DFT results

r2SCAN + spin-orbit coupling predicts that holes in Rb3(CO3)F (R-3c) (remark: The holes are so heavy that they may hop rather than move in bands, which the calculation assumes) has a Seebeck coefficient at 600 K (doping 1e+18 per cm³) of 769 μV/K, a Seebeck coefficient at 600 K (doping 1e+19 per cm³) of 571 μV/K, a Seebeck coefficient at 600 K (doping 1e+20 per cm³) of 372 μV/K and a Seebeck coefficient at 600 K (doping 1e+21 per cm³) of 170 μV/K. HSE06 + spin-orbit coupling predicts that hole carriers in RhAsP (P21/c, no. 14) has a Seebeck coefficient at 600 K (doping 1e+18 per cm³) of 570 μV/K, a Seebeck coefficient at 600 K (doping 1e+19 per cm³) of 374 μV/K, a Seebeck coefficient at 600 K (doping 1e+20 per cm³) of 187 μV/K and a Seebeck coefficient at 600 K (doping 1e+21 per cm³) of 78 μV/K. HSE06 + spin-orbit coupling gives electrons as charge carriers in BaZrGe2O7 (C2, no. 5) a Seebeck coefficient at 600 K (doping 1e+18 per cm³) of -492 μV/K, a Seebeck coefficient at 600 K (doping 1e+19 per cm³) of -297 μV/K, a Seebeck coefficient at 600 K (doping 1e+20 per cm³) of -124 μV/K and a Seebeck coefficient at 600 K (doping 1e+21 per cm³) of -50 μV/K. HSE06 gives electrons as charge carriers in RbPrS2 (R-3m, no. 166) a Seebeck coefficient at 600 K (doping 1e+18 per cm³) of -623 μV/K, a Seebeck coefficient at 600 K (doping 1e+19 per cm³) of -425 μV/K, a Seebeck coefficient at 600 K (doping 1e+20 per cm³) of -233 μV/K and a Seebeck coefficient at 600 K (doping 1e+21 per cm³) of -81 μV/K.